DFT results

| Compound | Symmetry | Case | Theory | E_surf [J/m2] |
|---|---|---|---|---|
| Mg₃SeTe₂ | Cc | (22-1) face | r2SCAN+rVV10 | 0.62 |